DFT results

amorphous SiO2 with 4.1 OH per nm², surface O atom (bonded to H and Si, and to Al of the adsorbate; donating an H bond to O; 1.5 Å below the adsorbate-free surface's top heavy atom) beside the adsorbed product of the step O-H* + O-AlMe(OiPr)* → (O)2Al(OiPr)* + CH4 (earlier: AlMe2(OiPr) monomer binds at O-H and loses Me as CH4), coverage 0.69 per nm² by HSE06 ΔSCF on r2SCAN+rVV10 geometries (remark: its lab check passed, but had no case like this; one small patch, and a learned potential made the glass; the surface is metastable, as it has a lower form; the product may have lower forms) → oxygen 1s ionisation energy referred to the adsorbate-free surface's vacuum level after calibration against a single measured line 539.55 eV, EB(O 1s) − EB(substrate O 1s) 1.38 eV